DFT results

Si2O(BO3)2 (C2)
functional: r2SCAN meta-GGA
atomic volume: 12.8 Å3/atom

Sr4GeSiB4O14 (P1)
functional: G₀W₀@r²SCAN (with r²SCAN's spin-orbit coupling added)
calculated smallest direct gap from G0W0 with spin-orbit coupling: 7.75 eV
lowest direct bandgap relative to the fundamental bandgap (one-shot GW with spin-orbit interaction): 0.00 eV

InCd2PtPd2 (Pmc21)
functional: r2SCAN meta-GGA
theoretical density: 12.05 g/cm3
energy above the convex hull of competing phases: 31 meV atom⁻¹
cohesive energy: 3.55 eV per atom
electronic density of states at the Fermi level N(EF): 0.33 per eV per atom

Ti3SbB3O13 (R3)
functional: r2SCAN meta-GGA
net spin moment: 0.00 Bohr magnetons per atom

InSr2LiB4O10 (P21/c)
functional: r2SCAN meta-GGA
modulus of rigidity (G): 41 GPa
Young's modulus E: 108 GPa

OsB2 (P63/mmc)
functional: r2SCAN meta-GGA
r2SCAN resistivity of a square wire of width 8 nm at 300 K: 35.6 micro-ohm cm

Ti5Ge2Si (I4/mcm)
functional: r2SCAN meta-GGA
atomic volume: 15.6 Å3/atom

Cs2SnSb2 (Ibam)
functional: r2SCAN meta-GGA
calculated Eg: 0.88 eV

Zn3As2Se6 (I-43m), temperature: 900, bands: hse06, carriers: electrons, doping: 19
functional: AMSET without the carriers' screening of phonons (r²SCAN's bands fitted to HSE06's, with spin-orbit coupling)
electron mobility at 900 K (AMSET): 6 cm² V⁻¹ s⁻¹
μe (AMSET, 900 K, second-best axis): 6 cm² V⁻¹ s⁻¹
Fröhlich scattering fraction for electrons in the impurity-free crystal at 900 K: 92 %
Fröhlich scattering rate for electrons in the pristine material at 900 K: 237.3 per ps
AMSET carrier mobility at an n-type doping level of 10¹⁹ cm⁻³ and T = 900 K: 5 cm² V⁻¹ s⁻¹
AMSET n-type conductivity at 900 K for n = 10¹⁹ cm⁻³: 8 S/cm

AgSn2As3 (Cc)
functional: r²SCAN+rVV10
E_f: -0.03 eV per atom

Na4C4As (R-3m)
functional: r2SCAN meta-GGA
modulus of rigidity (G): 32 GPa
Young's modulus E: 77 GPa

rock salt TaC
functional: r2SCAN meta-GGA
E_f: -0.69 eV per atom
observed: formation enthalpy = -142 kJ/mol (298 K)

ZrSc3C3O (Pmmm)
functional: anisotropic Eliashberg theory in r²SCAN
anisotropic Eliashberg Tc (r2SCAN, with any spin-orbit correction): 0.6 K

Sn2MgAs2S2 (R-3m)
functional: HSE06+D3
calculated Eg: 1.60 eV

TiAlLiO4 (Imma)
functional: r²SCANh
E_f: -3.13 eV per atom

B2 AlNi (Pm-3m)
functional: r2SCAN meta-GGA
theoretical density: 6.06 g/cm3
energy above the convex hull of competing phases: -57 meV atom⁻¹
cohesive energy: 4.80 eV per atom
electronic density of states at the Fermi level N(EF): 0.39 per eV per atom
observed: density = 5.86 g/cm³

Nb2Ti2LaLi3O12 (Pn-3)
functional: HSE06 hybrid DFT
calculated minimum direct band gap: 3.68 eV
calculated E_gap with SO coupling: 3.64 eV
theoretical density: 4.91 g/cm3
energy above the convex hull of competing phases: 47 meV atom⁻¹

ScNi2YO7 (Imma), temperature: 300
functional: HSE06 hybrid DFT
κL along the highest-κL direction (BTE, HSE06, 300 K): 3.52 W m-1 K-1
isotropic average of κl at 300 K in the absence of isotopic disorder (HSE06 Boltzmann transport calculation): 3.15 W m-1 K-1
fractional four-phonon scattering rate Γ4/Γ_tot of heat-carrying phonons at 300 K from the HSE06 Boltzmann transport equation (BTE): 15.0 %
phonon mean free path at 50% cumulative lattice thermal conductivity at 300 K (BTE, HSE06): 8.2 nm
lattice thermal conductivity along the a axis at 300 K from the Boltzmann transport equation with HSE06: 3.27 W m-1 K-1
lattice thermal conductivity κb at 300 K from HSE06 BTE calculations: 3.52 W m-1 K-1

SF7B (I23)
functional: HSE06 hybrid DFT
calculated Eg: 7.88 eV

(0001) Rb2Mo3O12Se surface (P31c)
functional: r2SCAN meta-GGA
E_surf: 0.26 J/m²

Cu2BeSiSe4 (I-4)
functional: r2SCAN meta-GGA
frequency shift per unit pressure of the highest Gamma-point phonon: 10.25 cm⁻¹ per GPa
Grüneisen constant of the highest-wavenumber vibration at the Brillouin zone centre: 1.65
Raman pressure coefficient ∂ω/∂p (highest-frequency Raman line): 10.25 cm⁻¹ per GPa
minimum Grüneisen parameter of zone-center modes above 50 cm⁻¹: -0.58
bulk modulus K under hydrostatic loading: 76 GPa
highest Γ-point phonon frequency without LO–TO splitting: 473 cm⁻¹

Ga3NaSe5 (P21/c)
functional: r²SCAN+rVV10
net spin moment: 0.00 Bohr magnetons per atom

Bi3Sn2Cu (Imm2)
functional: r²SCAN+rVV10
net spin moment: 0.00 Bohr magnetons per atom

rutile SnO2 (P42/mnm)
functional: G0W0 with spin-orbit coupling
calculated Eg: 3.41 eV
observed: band gap = 3.6 eV (tetragonal)

CuSi2 (Cmce)
functional: optB86b-vdW
E_f: 0.19 eV per atom

FeO2H (R3m)
functional: r²SCAN+rVV10
net spin moment: 0.00 Bohr magnetons per atom

thortveitite-type Sc2Ge2O7 (C2/m)
functional: HSE06 hybrid DFT
calculated minimum direct band gap: 6.40 eV

NiKF5 (P212121)
functional: r2SCAN meta-GGA
theoretical density: 3.45 g/cm3
energy above the convex hull of competing phases: -27 meV atom⁻¹
cohesive energy: 3.58 eV per atom

Re2KCs3N6 (Cm)
functional: DD-r²SCANH with spin-orbit coupling
calculated Eg: 3.21 eV

AlCaLiF6 (LiCAF), temperature: 300
functional: r2SCAN meta-GGA
κL along the highest-κ direction at 300 K (r2SCAN, BTE): 4.88 W m-1 K-1
isotope-pure κph at T = 300 K, averaged over directions (BTE, r2SCAN): 4.65 W m-1 K-1
τ_4ph⁻¹/τ_tot⁻¹ for heat-carrying modes (r2SCAN-BTE, T = 300 K): 7.0 %
phonon MFP at 50% of cumulative κL at 300 K from the Boltzmann transport equation with r2SCAN: 21.6 nm
κ_lat along the a axis at 300 K from the phonon Boltzmann equation in r2SCAN: 4.53 W m-1 K-1
b-axis κl at T = 300 K obtained by solving the BTE with the r²SCAN functional: 4.53 W m-1 K-1
observed: thermal conductivity = 5.5 W/(m K) (single crystal)

Al2PN (I-42d)
functional: r2SCAN meta-GGA
E_f: -0.99 eV per atom

Ti2C (Fd-3m)
functional: r2SCAN meta-GGA
atomic volume: 13.3 Å3/atom